Calculated properties

bare A face of GaAs(111) reconstructed with 2×2 periodicity, neutral S atom on As's site, lateral cell area of 1.66 nm²; HSE06-D3(BJ)//r2SCAN+rVV10 (remark: r2SCAN+rVV10 missed its lab check; includes a rearrangement of the surface; may include the trapping of the dopant's carrier); segregation energy from the sixth atomic layer to the second atomic layer (a fourfold site) (negative if favourable): -0.19 eV